compound & space group & case & method & remark & smallest-magnitude principal value of the ²⁹Si hyperfine tensor [MHz] & ²⁹Si hyperfine parameter A_2 (principal values ordered by magnitude) [MHz] & largest-magnitude principal value of the ²⁹Si hyperfine tensor [MHz] \\
\hline
diamond cubic elemental silicon & Fd-3m & rhodium substitutional (Rh(Si)), charge 0, spin 1/2, about C3v symmetry, nucleus: Si with 4 Si at 2.35 to 2.36 Å, 3.79 Å from the atom with the most spin, mean of 3 alike & DFT-HSE06 & sensitive to the k-mesh; the isotropic part lacks core polarization & -19.2 & -19.8 & -30.1 \\
β-trisilicon tetranitride & P63/m & nitrogen self-interstitial (N(i)), charge 0, spin 1/2, about Cs symmetry, nucleus: Si with 4 N at 1.68 to 1.71 Å, 1.68 Å from the atom with the most spin & DFT-HSE06 & the isotropic part lacks core polarization & 15.4 & 17.7 & 19.8 \\
low quartz (silicon dioxide) & - & beryllium incorporated on the silicon sublattice (Be(Si)), charge -1, spin 1/2, about C1 symmetry, nucleus: Si with 4 O at 1.61 to 1.62 Å, 1.61 Å from the atom with the most spin & DFT-HSE06 & the isotropic part lacks core polarization & 19.8 & 20.0 & 22.7 \\
4H-SiC & P63mc & O on C's site next to O on C's site, 4H polytype, charge +1, spin 1/2, on the hexagonal site of C and the hexagonal site of C, about C1 symmetry, nucleus: Si with 3 C at 1.86 to 1.93 Å and 1 Si at 2.36 Å, 3.25 Å from the atom with the most spin & DFT-HSE06 & this charge is never the stable one; the isotropic part lacks core polarization & 27.9 & 31.8 & 38.7 \\